Bi3Au2 (C2/c, no. 15) was studied in r²SCAN+rVV10, where its ⟨V_Bader⟩(Au) equals 25.0 Å³ and its ⟨V_Bader⟩(Bi) equals 29.2 Å³. Within r²SCAN+rVV10, Sr4BiTe3 (Pm-3m) is found to have a total DOS at the Fermi energy calculated with SOC of 0.36 per eV per atom. Within DFT (r2SCAN), Hf4C3 (R-3m, no. 166) is found to have a shear modulus μ of 94.8 GPa, a modulus of elasticity of 242 GPa, a Poisson's ratio of 0.28, a density of 12.5 g/cm3, a modulus of hydrostatic compression of 182 GPa and a Ranganathan–Ostoja-Starzewski anisotropy index of 2.9. Within DFT (r2SCAN), CuRhY2 (P4/mmm, no. 123) is found to have an imaginary part of the interband dielectric function at 3 eV of 8.7 and an imaginary part of the interband dielectric function at 5 eV of 9.3. PtNi5 (Cmmm, no. 65) was studied in DFT (r2SCAN), where its Re(ε) at 633 nm equals -15 and its ε″(633 nm) equals 23. PtY3N (Cmcm, no. 63) was studied in DFT (r2SCAN), where its Y–N nearest-neighbor distance equals 2.43 Å and its Y–Pt nearest-neighbor distance equals 2.91 Å. Within DFT (r2SCAN), ZrCa4N4 (P-1, no. 2) is found to have an average QTAIM charge of Ca of 1.43 e, an average QTAIM charge of Zr of 2.10 e and an average QTAIM charge of N of -1.96 e. Within r²SCAN shifted to the HSE06 gap, GaNa6P3 (P-1, no. 2) is found to have a refractive index extrapolated to infinite wavelength of 2.53, an ε_inf of 6.40, a real refractive index (589 nm) of 3.01, a long-wavelength birefringence of 0.339, a double refraction for 589 nm light of 0.568 and an absorption threshold for vertical transitions at α = 1 μm⁻¹ of 1.85 eV.